Calculated properties

Q: What does r2SCAN+rVV10 shifted to the HSE06 gap give for K2Ca2SbP (P4mm)?
A: The calculated E_onset − Eg is 0.11 eV, the direct absorption onset at α = 10 μm⁻¹ is 2.73 eV, the direct absorption coefficient at 589 nm is 0.00 per μm and the ideal PCE at 0.5 μm absorber thickness (direct transitions only) is 15.7 %.

Q: What does r2SCAN+rVV10 shifted to the HSE06 gap give for Ga2Te2Se (Imm2)?
A: The calculated E_onset − Eg is 0.15 eV, the direct absorption onset at α = 10 μm⁻¹ is 2.66 eV, the direct absorption coefficient at 589 nm is 1.4 per μm and the ideal PCE at 0.5 μm absorber thickness (direct transitions only) is 19.3 %.

Task: estimate the r2SCAN shifted to the HSE06 gap result for Dy3CuSiSe7 (P63) (remark: 4f levels left out).
Answer: calculated E_onset − Eg 0.47 eV, direct absorption onset at α = 10 μm⁻¹ 3.33 eV, direct absorption coefficient at 589 nm 0.00 per μm and ideal PCE at 0.5 μm absorber thickness (direct transitions only) 5.6 %

Q: What does r2SCAN shifted to the HSE06 gap give for Hf3Sn2S8 (C2/m)?
A: The calculated E_onset − Eg is 0.51 eV, the direct absorption onset at α = 10 μm⁻¹ is 2.19 eV, the direct absorption coefficient at 589 nm is 7.6 per μm and the ideal PCE at 0.5 μm absorber thickness (direct transitions only) is 18.9 %.

Task: estimate the r2SCAN+rVV10 shifted to the HSE06 gap result for CeAg2CuCl8 (P-1).
Answer: calculated E_onset − Eg 0.02 eV, direct absorption onset at α = 10 μm⁻¹ 1.64 eV, direct absorption coefficient at 589 nm 29 per μm and ideal PCE at 0.5 μm absorber thickness (direct transitions only) 29.9 %

Q: What does r2SCAN+rVV10 shifted to the HSE06 gap give for Tl3La3NpS8 (R-3m)?
A: The calculated E_onset − Eg is 0.96 eV, the direct absorption onset at α = 10 μm⁻¹ is 3.55 eV, the direct absorption coefficient at 589 nm is 0.00 per μm and the ideal PCE at 0.5 μm absorber thickness (direct transitions only) is 6.6 %.

Q: What does r2SCAN+rVV10 shifted to the HSE06 gap give for Bi2Te3 (Pnma)?
A: The calculated E_onset − Eg is 0.16 eV, the direct absorption onset at α = 10 μm⁻¹ is 1.29 eV, the direct absorption coefficient at 589 nm is 60 per μm and the ideal PCE at 0.5 μm absorber thickness (direct transitions only) is 26.8 %.

Task: estimate the r2SCAN shifted to the HSE06 gap result for CuIrF6 (C2/c).
Answer: calculated E_onset − Eg 0.08 eV, direct absorption onset at α = 10 μm⁻¹ 2.17 eV, direct absorption coefficient at 589 nm 1.8 per μm and ideal PCE at 0.5 μm absorber thickness (direct transitions only) 20.3 %

Task: estimate the r2SCAN+rVV10 shifted to the HSE06 gap result for RaThBi2 (R-3m).
Answer: calculated E_onset − Eg 0.56 eV, direct absorption onset at α = 10 μm⁻¹ 1.02 eV, direct absorption coefficient at 589 nm 36 per μm and ideal PCE at 0.5 μm absorber thickness (direct transitions only) 2.7 %

Q: What does r2SCAN+rVV10 shifted to the HSE06 gap give for Cs3ErY2Te6 (C2/m) (remark: 4f levels left out)?
A: The calculated E_onset − Eg is 0.93 eV, the direct absorption onset at α = 10 μm⁻¹ is 2.95 eV, the direct absorption coefficient at 589 nm is 0.00 per μm and the ideal PCE at 0.5 μm absorber thickness (direct transitions only) is 4.1 %.

Q: What does r2SCAN shifted to the HSE06 gap give for RaRuF6 (R-3m)?
A: The calculated E_onset − Eg is 0.07 eV, the direct absorption onset at α = 10 μm⁻¹ is 6.10 eV, the direct absorption coefficient at 589 nm is 0.00 per μm and the ideal PCE at 0.5 μm absorber thickness (direct transitions only) is 3.3 %.

Q: What does r2SCAN+rVV10 shifted to the HSE06 gap give for Cd2MnTe3 (P3m1)?
A: The calculated E_onset − Eg is 0.08 eV, the direct absorption onset at α = 10 μm⁻¹ is 2.84 eV, the direct absorption coefficient at 589 nm is 1.3 per μm and the ideal PCE at 0.5 μm absorber thickness (direct transitions only) is 20.3 %.

Q: What does r2SCAN shifted to the HSE06 gap give for Sr4BiPt4O11 (P-1)?
A: The calculated E_onset − Eg is 0.06 eV, the direct absorption onset at α = 10 μm⁻¹ is 1.49 eV, the direct absorption coefficient at 589 nm is 5.0 per μm and the ideal PCE at 0.5 μm absorber thickness (direct transitions only) is 24.5 %.

Task: estimate the r2SCAN+rVV10 shifted to the HSE06 gap result for BiHgSbS4 (C2/m).
Answer: calculated E_onset − Eg 0.57 eV, direct absorption onset at α = 10 μm⁻¹ 2.60 eV, direct absorption coefficient at 589 nm 0.11 per μm and ideal PCE at 0.5 μm absorber thickness (direct transitions only) 13.0 %

Task: estimate the r2SCAN+U shifted to the HSE06 gap result for Ti4O5 (I4/m).
Answer: calculated E_onset − Eg 0.46 eV, direct absorption onset at α = 10 μm⁻¹ 1.57 eV and ideal PCE at 0.5 μm absorber thickness (direct transitions only) 19.8 %

Task: estimate the r2SCAN+rVV10 shifted to the HSE06 gap result for Rb2CaCe2Se6 (C2/m).
Answer: calculated E_onset − Eg 0.13 eV, direct absorption onset at α = 10 μm⁻¹ 2.29 eV, direct absorption coefficient at 589 nm 0.075 per μm and ideal PCE at 0.5 μm absorber thickness (direct transitions only) 17.9 %